First-principles data

crystal  symmetry  system  method  remark  conduction-band effective mass [m0]
CdGeH2O4  No. 6  -  DFT (PBEsol)  -  0.25
Al5As2PSb2  No. 8  +1.2% strain applied along the [001] axis  r2SCAN meta-GGA  doubtful  0.36